DFT results

Compound  System  Theory  Remark  Theoretical E_LUMO − E_HOMO of the thin slab before the step (surface states counted) [eV]  pre-reaction HOMO level of the slab relative to E_vac [eV]  Lowest unoccupied eigenvalue of the slab prior to the step (E_vac = 0) [eV]  Theoretical energy gap of the reacted thin slab including surface states once any gaseous product has left [eV]  Highest occupied level of the slab relative to the vacuum level after the reaction and removal of any gaseous product [eV]  Vacuum-referenced LUMO level of the slab after the step and desorption of any gaseous product [eV]
OH-terminated amorphous SiO₂ (4.1 OH nm⁻²)  reaction O-H* + O-SnI3* → (O)2SnI2* + HI (later ligand exchange; following O-H* + SnI4 → O-SnI3* + HI; the grafted Sn is bonded to one O of the surface), 1.45 nm² cell  HSE06-D3(BJ)//r2SCAN+rVV10  one patch of a glass that a learned potential made  3.74  -7.79  -4.05  4.12  -7.92  -3.80